frankdicksonite (barium fluoride) (at 4 GPa) was studied in PET-OMAD-S+D3(BJ) (machine-learned potential), where its mean lattice thermal conductivity at 300 K equals 14.25 W/(m K) and its mean lattice thermal conductivity at 300 K with a single isotope of each element equals 14.33 W/(m K). In the lab, BaF2 (Fm-3m) at ambient pressure shows a thermal conductivity of 0.109 W/(cm K), or 10.9 W/(m K) (single crystal, 305 K).

Within PET-OMAD-S (machine-learned potential), 3R-copper aluminum oxide (at 6 GPa) is found to have an elastic constant C44 of 29.59 GPa, a Poisson's ratio (Hill average) of 0.331, a longitudinal speed of sound in a polycrystal of 7.618 km/s, a transverse speed of sound in a polycrystal of 3.830 km/s and an elastic Debye temperature of 601.7 K.